How well do first-principles methods describe LiHoF4 (I41/a)?

### Density
| source | value | notes |
|---|---|---|
| HSE06 hybrid DFT | 5.81 g/cm³ | calculated |
| r2SCAN meta-GGA | 5.88 g/cm³ | calculated |
| r²SCAN+rVV10 | 5.96 g/cm³ | calculated |
| lab | 5.7 g/cm³ | scheelite, from lattice constants |
| lab | 5.72 g/cm³ | scheelite |